the reaction WOBr4* → WOBr3* + Br* on W(110); RPBE//rev-vdW-DF2 (remark: no saddle, as the path falls straight to the products; a reactant or product has no intact minimum); E_max of the proposed path vs. gas-phase reactant -3.34 eV
the reaction Al(CH3)3Cl* + MoOCl3* → Al(CH3)2Cl* + MoO(CH3)Cl3* on Mo(321); optB88-vdW//rev-vdW-DF2 (remark: the same calculation in rev-vdW-DF2 missed its lab check; only an estimate, as no saddle converged; further bonds break past the saddle); barrier height from the separately adsorbed reactants 0.71 eV
HF2⁻-mediated Ge–Ge scission of GeH(SiH3)2-GeH3 (a cluster representing SiGe) in aqueous medium, 3 additional explicit water molecules, 1 M etchant, direct pathway without an adduct, not the lowest path found; PBE0-D3(BJ)/SMD//B3LYP-D4 (remark: this method missed its lab check; ωB97M-V's barriers for Ge and SiGe are far above those from measured etch rates); Gibbs free energy of activation ΔG‡ at 25 °C for the greatest climb from the reactants or any previously reached minimum 177.4 kJ mol⁻¹
rutile TiO2 (space group #136), Al_Ti, charge 0, spin 1/2, about C1 symmetry, nucleus: Al with 6 O at 1.87 to 1.95 Å, part of the defect, 1.95 Å from the atom with the most spin; PBEsol on HSE06 geometries; ²⁷Al nuclear quadrupole coupling constant (NQCC) -3.02 MHz; net spin within the atom's Voronoi cell -0.004 electrons
tetragonal (P42/nmc) phase of ZrO2 doped with Sc on 6.25% of cation sites, with 1.56% of the O sites vacant for charge compensation, on a (111) polar-phase template at +2% epitaxial strain, in its own energetically favored orientation, one Zr30Sc2O63 quasirandom configuration; r2SCAN+rVV10 (remark: the tetragonal cell is distorted, and is tetragonal only on average); effective CN of Sc 5.6; mean bond distance of Sc to its bonded neighbours 2.105 Å; effective CN of Zr 6.5; mean bond distance of Zr to its bonded neighbours 2.149 Å; effective CN of O 3.3; mean bond distance of O to its bonded neighbours 2.147 Å
Si(100)-(2×1) with one Cl on each dimer atom and adsorbed N2, molecularly adsorbed at 0.85 per nm²; ωB97M-V//r2SCAN+rVV10 (remark: not checked against measurements); energy of adsorption, negative when adsorption is favorable -0.10 eV
WOCl4 on an otherwise clean Ir(111) surface, coverage 0.98 per nm², reacted: split into WOCl3 (on Ir) and Cl (on Ir), 1 W-Cl bond opened; vdW-DF2 (remark: the same calculation in r2SCAN+rVV10 missed its lab check; other products may be lower); adsorption energy with surface reaction, referenced to the gas-phase molecule (exothermic negative) -1.57 eV
adsorbed CH3CH on Si-terminated NiSi2(111); optB88-vdW//rev-vdW-DF2 (remark: the same calculation in rev-vdW-DF2 missed its lab check); formation energy ΔEf with respect to gaseous CH4 and H2 1.65 eV